First-principles data

1. La$_3$Ir$_3$Si$_7$ (space group Amm2, No. 38): r2SCAN cell volume per atom 19 Å³/atom